DFT results

With r2SCAN, we obtain for HfGeO4 in I-4m2 a formation enthalpy of -2.68 eV per atom.
Calculations on rhombohedral CaO$_{6}$Sc$_{2}$Ti in No. 148 (in the CaSc$_{2}$HfO$_{6}$ lattice) with r2SCAN (remark: without LO-TO splitting) yield a highest Γ-point phonon frequency of 603 1/cm.
Calculations on tetragonal HfPtZr in No. 129 with r2SCAN (remark: without LO-TO splitting) yield a highest Γ-point phonon frequency of 222 1/cm.
Calculations on D022 Al$_{3}$V with r²SCAN-L yield a calculated energy band gap of 0.00 eV.
With PBEsol, we obtain for β-Ga2O3 in C2/m (-2% biaxial strain in the (001) plane) a total (electronic + ionic) dielectric constant of 11.8. Experimentally, unstrained Ga2O3 (β, monoclinic, C2/m) has a static permittivity of 10.
With rev-vdW-DF2, we obtain for V3Ag2 in I4/mmm a calculated energy band gap of 0.00 eV.
Calculations on tetragonal AuMgY$_{2}$ in No. 123 with HSE06 yield a bulk modulus of 60 GPa.
With HSE06, we obtain for trigonal CMo$_{2}$N$_{3}$Nb$_{2}$ in No. 156 a calculated energy band gap of 0.00 eV.
Calculations on Cd3Be2S4Te in R3m with TM yield an average electron effective mass of 0.20 m₀.
Calculations on Ba2AuCu in R3m with HSE06 yield a density of electronic states g(E) within roughly 0.2 eV on either side of the Fermi level of 0.501 states/eV per atom, an average v$_{F}$ of 3.892 10⁵ m/s, an isotropic shear modulus μ (Hill approximation) of 7.95 GPa, a Young's modulus (Voigt–Reuss–Hill average) of 20.79 GPa, a C11 of 43.03 GPa and a C12 of 18.16 GPa.
Calculations on MnGa2SO3 in P1 with r2SCAN (remark: not the ground state) yield an average electron effective mass of 0.27 m₀.
Calculations on YInS2 in P63/mmc with r2SCAN yield a formation enthalpy of -1.65 eV per atom.
With r2SCAN, we obtain for tetragonal FeNi$_{2}$RuY$_{4}$ in No. 139 (-0.75% (110) biaxial strain) a lattice parameter a of 4.782 Å, a unit-cell edge length c of 13.21 Å, a calculated density of 6.926 g/cc, an average nearest-neighbor distance of 2.897 Å, a shortest Fe–neighbor distance in the first coordination shell of 2.896 Å and a longest Fe bond length in the first coordination shell of 2.896 Å.
Calculations on monoclinic ordered Ba$_{1.5}$Sr$_{0.5}$HfSe$_{3}$S in No. 5 with PBEsol yield a total (electronic + ionic) dielectric constant of 11.2.
With LDA, we obtain for PbSnAs2 in I-42d a density of electronic states g(E) within roughly 0.2 eV on either side of the Fermi level of 0.170 states/eV per atom, a C11 of 102.5 GPa, a C12 of 58.22 GPa, a C13 of 34.24 GPa, a C33 of 22.93 GPa and a C44 of 12.42 GPa.
Calculations on rhombohedral ordered Mg$_{0.25}$Zn$_{0.75}$S$_{0.5}$Se$_{0.5}$ in No. 160 with HSE06 yield a calculated energy band gap of 2.65 eV.